Computed values

compound, space group, system, method, remark, result
hexagonal barium indium tin bromide (Ba3In2Sn2Br2), No. 194, -, DFT-PBEsol, -, volume per atom 34.3 Å3/atom
orthorhombic lanthanum ruthenium boride (LaRu2B2), No. 70, -, r2SCAN+rVV10, -, volume per atom 15.0 Å3/atom
orthorhombic S2Sc2Te, No. 71, -, DFT-HSE06, -, calculated direct band gap 2.07 eV
triclinic ordered Ga0.2Al0.8As0.5P0.5, No. 1, -, DFT-HSE06, -, volume per atom 21.7 Å3/atom
triclinic B23HNb11V, No. 1, -, DFT-r2SCAN, -, mass density 6.70 g/cc; electronic density of states at the Fermi level N(EF) 0.295 per eV per atom
tetragonal V-Pt compound V11Pt5, No. 115, nonmagnetic calculation, DFT-r2SCAN, -, volume per atom 13.8 Å3/atom
AlB2-type VB2, P6/mmm, (10-11) surface, DFT-r2SCAN, -, surface formation energy 2.14 J/m^2
Mo7Si16AsO48, P1, -, DFT-HSE06, the magnetic order is undecided, magnetic moment per atom 0.01 μB/atom